DFT results

SmCrO4 (I41/amd); r2SCAN; mass per unit volume: 5.32 g/cm³; energy relative to the most stable decomposition products: -18 meV/atom; total DOS at the Fermi energy: 0.22 per eV per atom
tetragonal Pt2Si; r2SCAN; mass per unit volume: 14.99 g/cm³; energy relative to the most stable decomposition products: -73 meV/atom; cohesive energy (E_coh): 6.11 eV/atom; total DOS at the Fermi energy: 0.23 per eV per atom [experiment: density = 15.196 g/cm³ (α, ZrH2 type, at 34 at.% Si, X-ray density)]
zinc blende BeTe; r2SCAN; mass per unit volume: 5.01 g/cm³; energy relative to the most stable decomposition products: -465 meV/atom; cohesive energy (E_coh): 3.50 eV/atom [experiment: density = 5.09 g/cm³, cohesive energy = 661 kJ/mol (heats of formation)]
Zr3TiN (C2/m); r2SCAN; mass per unit volume: 6.04 g/cm³; energy relative to the most stable decomposition products: 76 meV/atom; cohesive energy (E_coh): 6.09 eV/atom; total DOS at the Fermi energy: 0.72 per eV per atom
Y2Mo3Si4 (P21/c); r2SCAN; mass per unit volume: 6.36 g/cm³; energy relative to the most stable decomposition products: 7 meV/atom; cohesive energy (E_coh): 5.55 eV/atom; total DOS at the Fermi energy: 0.32 per eV per atom
Mg2ZnO3 (Immm); r2SCAN; mass per unit volume: 4.77 g/cm³; energy relative to the most stable decomposition products: 30 meV/atom; cohesive energy (E_coh): 4.73 eV/atom
Sn3Ge (P-4m2); r2SCAN; mass per unit volume: 5.55 g/cm³; energy relative to the most stable decomposition products: 40 meV/atom; cohesive energy (E_coh): 3.38 eV/atom; total DOS at the Fermi energy: 0.04 per eV per atom
CuInTe2 (I-42d); r2SCAN; mass per unit volume: 5.94 g/cm³; energy relative to the most stable decomposition products: -31 meV/atom; cohesive energy (E_coh): 3.07 eV/atom [experiment: density = 6.1 g/cm³ (chalcopyrite), cohesive energy = 2.78 eV per atom (heat of atomization)]
Sc3SiTe2 (C2/m); r²SCAN+rVV10; mass per unit volume: 4.89 g/cm³; energy relative to the most stable decomposition products: 2 meV/atom; cohesive energy (E_coh): 4.96 eV/atom; total DOS at the Fermi energy: 0.42 per eV per atom
HfFeAl (Amm2); r2SCAN; mass per unit volume: 9.24 g/cm³; energy relative to the most stable decomposition products: 9 meV/atom; cohesive energy (E_coh): 5.26 eV/atom; total DOS at the Fermi energy: 0.56 per eV per atom
Pd6Cu3Sn (P21/m); r2SCAN; mass per unit volume: 10.90 g/cm³; energy relative to the most stable decomposition products: 40 meV/atom; cohesive energy (E_coh): 4.19 eV/atom; total DOS at the Fermi energy: 0.34 per eV per atom
Sr3TeO6 (P21/c); r2SCAN; mass per unit volume: 5.42 g/cm³; energy relative to the most stable decomposition products: 6 meV/atom; cohesive energy (E_coh): 5.02 eV/atom
theta-Al2O3; r2SCAN; mass per unit volume: 3.62 g/cm³; energy relative to the most stable decomposition products: 21 meV/atom; cohesive energy (E_coh): 6.43 eV/atom [experiment: density = 3.56 g/cm³ (θ, monoclinic); Al2O3 (phase not stated): cohesive energy = 3077 kJ/mol (298 K, atomisation enthalpy at 25 C, from thermochemical cycle)]
Ti3TaC4 (Pm-3m); r2SCAN; mass per unit volume: 7.43 g/cm³; energy relative to the most stable decomposition products: 0 meV/atom; cohesive energy (E_coh): 7.52 eV/atom; total DOS at the Fermi energy: 0.21 per eV per atom
NaSnSe2 (P-1), no spin; r2SCAN; mass per unit volume: 4.09 g/cm³; cohesive energy (E_coh): 3.13 eV/atom
NbGe (P213); r2SCAN; mass per unit volume: 8.12 g/cm³; energy relative to the most stable decomposition products: 69 meV/atom; cohesive energy (E_coh): 5.54 eV/atom; total DOS at the Fermi energy: 0.38 per eV per atom
LiMg2Ga (Fm-3m); r2SCAN; mass per unit volume: 2.87 g/cm³; energy relative to the most stable decomposition products: 3 meV/atom; cohesive energy (E_coh): 2.16 eV/atom; total DOS at the Fermi energy: 0.22 per eV per atom
IrPd2 (Cmcm); r2SCAN; mass per unit volume: 15.36 g/cm³; energy relative to the most stable decomposition products: 146 meV/atom; cohesive energy (E_coh): 4.96 eV/atom; total DOS at the Fermi energy: 1.26 per eV per atom
CuCdGaS3 (C2221); r2SCAN; mass per unit volume: 4.58 g/cm³; energy relative to the most stable decomposition products: 23 meV/atom; cohesive energy (E_coh): 3.50 eV/atom
Y5Ge3 (P63/mcm); r2SCAN; mass per unit volume: 5.46 g/cm³; energy relative to the most stable decomposition products: -41 meV/atom; cohesive energy (E_coh): 4.96 eV/atom; total DOS at the Fermi energy: 0.49 per eV per atom [experiment: density = 5.4 g/cm³ (hexagonal)]
MnNi7As2 (I4/mmm); r2SCAN; mass per unit volume: 8.24 g/cm³; energy relative to the most stable decomposition products: 49 meV/atom; cohesive energy (E_coh): 4.34 eV/atom; total DOS at the Fermi energy: 0.62 per eV per atom
Li (Im-3m); r2SCAN; mass per unit volume: 0.55 g/cm³; energy relative to the most stable decomposition products: 0 meV/atom; cohesive energy (E_coh): 1.58 eV/atom; total DOS at the Fermi energy: 0.43 per eV per atom [experiment: density = 0.534 g/cm³ (at STP), cohesive energy = 1.63 eV per atom (0 K)]
2H-CuScO2; r2SCAN; mass per unit volume: 4.59 g/cm³; energy relative to the most stable decomposition products: 12 meV/atom; cohesive energy (E_coh): 5.99 eV/atom
Sr2ScO3 (Immm); r2SCAN; mass per unit volume: 5.06 g/cm³; energy relative to the most stable decomposition products: 211 meV/atom; cohesive energy (E_coh): 5.60 eV/atom; total DOS at the Fermi energy: 0.27 per eV per atom